Computed values

Crystal	Space group	Case	Theory	Remark	Result
ordered ZnSe0.5S0.5	P-4m2	-	DFT (PBEsol)	-	volume 20.8 Å³/atom
SrIn2O4	Ama2	-	hybrid DFT (HSE06)	-	E_form -1.87 eV atom⁻¹
Pb2TaNbO7	Amm2	-	DFT (r2SCAN)	-	E_form -2.47 eV atom⁻¹
vanadium(III) oxyfluoride (VOF)	P4_12_12	-	hybrid DFT (HSE06)	-	net magnetization 0.67 μ_B/atom
WTi2Si3	Amm2	-	DFT (PBEsol)	-	theoretical E_gap 0.00 eV
PdCo2PtSn2	P3m1	-	PET-OMat-S (machine-learned potential)	-	E_form -0.11 eV atom⁻¹
Mg3S2Te	P6_3mc	-	DFT-LDA	doubtful: it includes the strain energy of another functional's geometry	E_form -1.24 eV atom⁻¹
CaZnSi	P63/mmc	-2.25% biaxial strain in the (0001) plane	optPBE-vdW	-	volume 20.9 Å³/atom